Calculated properties

formula	case	functional	remark	ground-state partial charge on O from Bader analysis [e]	final-state Bader charge of O, including the core-hole charge [e]
dehydrated amorphous SiO2 with strained, exposed Si sites and 1.4 free OH/nm²	surface O atom (bonded to H and Si; donating an H bond to O; 2.5 Å below the adsorbate-free surface's top heavy atom) beside reacted CF3COOH (split into C2F3O2 (on Si) and H (on O)), coverage 0.69 per nm²	r²SCAN on r²SCAN+rVV10 geometries	one small patch, and a learned potential made the glass; the surface is metastable, as it has a lower form; other products may be lower	-1.49	-1.04